First-principles data

| Crystal | Symmetry | Functional | Result |
|---|---|---|---|
| Sr3VSb3 | #12 | r2SCAN | average volume per atom 35.6 Å³ per atom |
| VMn2 | #164 | r2SCAN | formation energy per atom -0.14 eV atom⁻¹ |
| Gd2SnO5 | #166 | r²SCAN+rVV10 | formation energy per atom -2.94 eV atom⁻¹ |
| NbV3O8 | C2 | r²SCAN+U | calculated density 4.91 g/cc; energy relative to competing phases 14 meV per atom |
| Rh5V3O16 | #65 | r²SCAN+rVV10 | average volume per atom 10.1 Å³ per atom |
| NaBe8AlSb2O14 | #8 | a learned potential, on a structure that the potential relaxed and DFT didn't | V_MLIP (MLIP-relaxed geometry, not DFT-relaxed) 8.52 Å³ per atom; formation energy from a machine-learning potential on its own relaxed structure without DFT relaxation -2.747 eV atom⁻¹; MLP-predicted formation energy with respect to competing phases for a structure relaxed by the MLP only, without DFT 43 meV per atom |
| SrW5Si3 | #51 | r2SCAN | average volume per atom 17.8 Å³ per atom |
| ScAlCO | #186 | r2SCAN | bulk modulus B 185 GPa |
| Co2FeOsO6 | #146 | r²SCAN+U | largest atom-resolved magnetic moment 3.84 μB; magnetization 0.22 T |
| BaNi2Fe2N4 | #3 | r2SCAN | magnetic moment 0.41 μB per atom |
| ordered Hg0.2Zn0.8Se | #82 | HSE06 | computed Eg 1.84 eV |
| YNiNbO5 | P21/c | r²SCAN+U | calculated density 5.63 g/cc; energy relative to competing phases 229 meV per atom |